First-principles data

| crystal | symmetry | functional | incompressibility [GPa] | observed |
|---|---|---|---|---|
| CmTi2O6 | C2/m, No. 12 | DFT (r2SCAN) | 141 | - |
| Sr14Mg27Sb28 | P3, No. 143 | DFT (r2SCAN) | 40 | - |
| palladium(IV) oxide | C2/m, No. 12 | r2SCAN+rVV10 | 105 | - |
| Ba2GaNbO6 | Fm-3m, No. 225 | DFT (r2SCAN) | 169 | - |
| Mg8Ni15PdO24 | Cmm2 | r2SCAN+U | 195 | - |
| Co3NiSi8 | I4/mmm, No. 139 | DFT (r2SCAN) | 195 | - |
| MnCoOsAl | F-43m, No. 216 | DFT (r2SCAN) | 199 | - |
| antifluorite magnesium methanide | - | DFT (r2SCAN) | 98 | bulk modulus 87 GPa (cubic) |
| RbCuHfSeS2 | Cmcm | DFT (r2SCAN) | 41 | - |
| Sc2Ge3Cl | Cmcm | r2SCAN+rVV10 | 81 | - |
| Zr3Co34Ga33 | P4/m, No. 83 | DFT (r2SCAN) | 172 | - |
| elemental silver | Amm2, No. 38 | r2SCAN+rVV10 | 71 | Ag (fcc, Fm-3m): bulk modulus 104 GPa |
| TaSbO4F2 | P-1, No. 2 | DFT (r2SCAN) | 42 | - |
| Al2Si2O7 | P-31m, No. 162 | DFT (r2SCAN) | 183 | - |